First-principles data

With r²SCAN, we obtain for SrLa2ZrO6 (space group R3) a gravimetric heat capacity at constant volume (298 K) of 0.378 kJ/(kg K).
With r²SCAN, we obtain for AlCuLa2S5 (space group Cmc21, #36) a gravimetric heat capacity at constant volume (298 K) of 0.387 kJ/(kg K).
Calculations on NiLaTeO6 (space group C2, #5) with r2SCAN+U yield a gravimetric heat capacity at constant volume (298 K) of 0.399 kJ/(kg K).
With r²SCAN, we obtain for BaHo2CuO5 (space group Pnma) a gravimetric heat capacity at constant volume (298 K) of 0.308 kJ/(kg K).
Calculations on CaLaO(BO3) (space group Pnma) with r²SCAN yield a gravimetric heat capacity at constant volume (298 K) of 0.495 kJ/(kg K).
With r²SCAN, we obtain for Ba2PdP2O8 (space group C2/m, #12) a gravimetric heat capacity at constant volume (298 K) of 0.397 kJ/(kg K).
With r2SCAN+rVV10, we obtain for ReTe2Cl12 (space group P-1, #2) a gravimetric heat capacity at constant volume (298 K) of 0.402 kJ/(kg K).
With r2SCAN+U+rVV10, we obtain for VO(SeO3)·H2O (space group P-1) a gravimetric heat capacity at constant volume (298 K) of 0.694 kJ/(kg K).